At the AM05 level, IrCu3 (space group No. 47) shows a V/N of 12.2 Å^3/atom.